crystal; symmetry; system; functional; remark; electron work function [eV]
SnCu2Sc2; Cmmm, no. 65; (110)-oriented surface, 3.9 Å slab; DFT-PBEsol; -; 3.54
Al2Ti2Hf; -; (100) slab, with a thickness of about 7 Å, orientation given in the ordered crystal's own axes; DFT-HSE06; -; 3.94
Nb2B3; Cmcm, no. 63; (001)-oriented surface, 7.8 Å slab; vdW-DF-C09; -; 4.09
Al5Rh6Mn; Cmmm, no. 65; (010)-oriented surface, 18.9 Å slab; HSE12s; -; 4.75
Al2GaNi4Y; R-3m, no. 166; (11-20)-oriented surface, 4.0 Å slab; DFT-r2SCAN; -; 4.34
La2CaTe3; P-3m1, no. 164; (10-10)-oriented surface, 15.5 Å slab; DFT (LDA); -; 3.53
Ca3Sr2Ba; P4/mmm, no. 123; (110)-oriented surface, 9.7 Å slab; DFT-r2SCAN; doubtful: the cells may differ in a second way, such as a distortion that only some of them made, so their differences needn't come from the stated change; 2.56
Ti2BN; Cmcm, no. 63; (001)-oriented surface, 9.0 Å slab; DFT-HSE06; -; 3.35